First-principles data

A surface Ti atom (bonded to 5 O, and to Cl of the adsorbate; 0.8 Å below the adsorbate-free surface's top heavy atom; one of 3 alike) beside intact adsorbed TiCl4 on pristine anatase TiO₂(101) (coverage 0.86 × 10¹⁴ cm⁻²) was studied in HSE06 ΔSCF on r2SCAN+rVV10 geometries (remark: its lab check passed, but had no case like this; less sure, as electrons probably drifted into a level that the hole pulls down; less sure for a transition metal in a compound), where its titanium 2p3/2 core-electron binding energy shift (ΔCEBE) from the same level in the substrate equals -0.05 eV. A Ti atom (in C9H17N2O3Ti; bonded to 2 N and C, and to O of the surface) of the adsorbed product of the step O-Ti(C5H5)(NMe2)2* + O3 → O-Ti(NMe2)2(C5H5O3)* (earlier: TiCp(NMe2)3 binds at O-H and loses NMe2 as HNMe2) on α-cristobalite SiO2(101) with 4.9 single silanols per nm² (coverage 0.61 per nm²) was studied in HSE06 ΔSCF on r2SCAN+rVV10 geometries (remark: not checked against measurements; the product may have lower forms; less sure for a transition metal in a compound), where its core-level Ti 2p3/2 binding-energy shift (relative to Ti bonded to 3 N and 5 C in gaseous TiCp(NMe2)3) equals 1.21 eV. Within RPBE ΔSCF on r2SCAN+rVV10 geometries, a surface Ti atom (bonded to 5 N, and to O of the adsorbate; 0.1 Å below the adsorbate-free surface's top heavy atom; one of 2 alike) beside intact adsorbed RuCpEt(CO)2 on clean TiN(100) (coverage 0.86 × 10¹⁴ cm⁻²) (remark: its lab check passed, but had no case like this) is found to have a titanium 2p3/2 core-electron binding energy shift (ΔCEBE) from the same level in the substrate of 0.19 eV. Within HSE06 ΔSCF on r2SCAN+rVV10 geometries, a Ti atom (in C6H18N3Ti; bonded to 3 N, and to 2 N of the surface) of the adsorbed product of the step Ti(NMe2)4 → Ti(NMe2)3* + NMe2* on clean AlN(101̄0) (coverage 1.08 × 10¹⁴ cm⁻²) (remark: not checked against measurements; the product may have lower forms; less sure, as electrons probably drifted into a level that the hole pulls down; less sure for a transition metal in a compound) is found to have a core-level Ti 2p3/2 binding-energy shift (relative to Ti bonded to 4 N in gaseous Ti(NMe2)4) of 0.89 eV. A surface Ti atom (bonded to 8 Si, and to Cl of the adsorbate; 0.1 Å above the adsorbate-free surface's top heavy atom; one of 2 alike) beside reacted PCl3 (split into P (on Si and Ti) and 3 × Cl (on Ti)) on bare C54-TiSi2(001) (coverage 0.64 per nm²) was studied in r2SCAN ΔSCF on r2SCAN+rVV10 geometries (remark: its lab check passed, but had no case like this; the thin slab distorts; the surface is metastable, as it has a lower form; other products may be lower), where its titanium 2p3/2 core-electron binding energy shift (ΔCEBE) from the same level in the substrate equals 0.88 eV, its initial-state part of BE(Ti 2p3/2) − BE(substrate Ti 2p3/2) equals 1.10 eV and its final-state relaxation term in BE(Ti 2p3/2) − BE(substrate Ti 2p3/2) equals -0.22 eV. A Ti atom (bonded to 4 I, and to O of the surface) of intact adsorbed TiI4 on silicon (100) surface (2×1) whose dimers each carry one hydrogen atom and one OH group, with all the groups on the same side of the row (coverage 0.85 × 10¹⁴ cm⁻²) was studied in HSE06 ΔSCF on r2SCAN+rVV10 geometries (remark: not checked against measurements; the surface is metastable, as it has a lower form; less sure, as electrons probably drifted into a level that the hole pulls down; less sure for a transition metal in a compound), where its core-level Ti 2p3/2 binding-energy shift (relative to Ti bonded to 4 I in gaseous titanium tetraiodide) equals -2.02 eV. A Ti atom (in Cl3Ti; bonded to 3 Cl, and to 2 Co of the surface) of the adsorbed product of the step TiCl4 → TiCl3* + Cl* on adsorbate-free Co(0001) (coverage 1.19 × 10¹⁴ cm⁻²) was studied in r2SCAN ΔSCF on r2SCAN+rVV10 geometries (remark: not checked against measurements; the product may have lower forms; about the mean of a spin-split line; less sure for a transition metal in a compound), where its work-function-corrected Ti 2p3/2 binding energy shift vs. Ti with 4 bonded Cl neighbours in TiCl₄ vapour (Φ of the adsorbate-free surface added) equals -5.51 eV, its Ti 2p3/2 binding-energy shift excluding final-state relaxation, with the pre-adsorption surface work function added (reference: Ti bonded to 4 Cl in gas-phase TiCl₄) equals -1.41 eV and its final-state (FS) term of the Ti 2p3/2 CLS (ref. Ti bound to 4 Cl in TiCl₄ gas, adsorbate-free surface WF added) equals -4.10 eV. A Ti atom (in Cl3Ti; bonded to 3 Cl, and to As of the surface) of the adsorbed product of the step TiCl4 → TiCl3* + Cl* on clean InAs(110) (coverage 0.64 × 10¹⁴ cm⁻²) was studied in PBEsol ΔSCF on r2SCAN+rVV10 geometries (remark: not checked against measurements; the product may have lower forms; less sure, as electrons probably drifted into a level that the hole pulls down; less sure for a transition metal in a compound), where its ΔBE(Ti 2p3/2) vs. gas-phase TiCl₄ (reference Ti bonded to 4 Cl) equals -3.81 eV.